Computed values

rock-salt hafnium(III) nitride by LDA => DOS within ~0.2 eV of E_F 0.295 states/eV per atom, average Fermi velocity 11.17 10⁵ m/s
double perovskite Ba2CoMoO6, +1% biaxial strain in the (001) plane by r2SCAN (remark: doubtful: the cells may differ in a second way, such as a distortion that only some of them made, so their differences needn't come from the stated change) => DOS within ~0.2 eV of E_F 0.289 states/eV per atom, energy relative to the unstrained structure -7.045 meV per atom, avg. in-plane stress (+ = tension) 0.181 GPa
tetragonal lithium cobalt dioxide [P4/mmm] by PBE (remark: doubtful) => DOS within ~0.2 eV of E_F 0.656 states/eV per atom
rhombohedral Hf4ZrCN4 [R3m], -1.2% uniaxial strain along [1-100] by PBEsol => DOS within ~0.2 eV of E_F 0.304 states/eV per atom